- 4H-silicon carbide (P63mc, No. 186), Mg(Si) center, 4H polytype, charge -1, spin 1/2, on the quasi-cubic site of Si, about Cs symmetry, nucleus: Si with 4 C at 1.86 to 1.89 Å, 1.86 Å from the atom with the most spin: DD-PBE0 on HSE06 geometries (remark: the isotropic part lacks core polarization) isotropic HFCC of ²⁹Si 22.9 MHz, anisotropic HF interaction constant b for ²⁹Si (defined by A∥ = a + 2b) 0.30 MHz
- silicon (Si), Be(Si) center, charge -1, spin 1/2, about C3v symmetry, nucleus: Si with 1 Be at 2.20 Å and 3 Si at 2.35 to 2.37 Å, 3.65 Å from the atom with the most spin, mean of 3 alike: HSE06 (remark: probably depends on the cell's size; the isotropic part lacks core polarization) isotropic HFCC of ²⁹Si -5.92 MHz, anisotropic HF interaction constant b for ²⁹Si (defined by A∥ = a + 2b) -3.30 MHz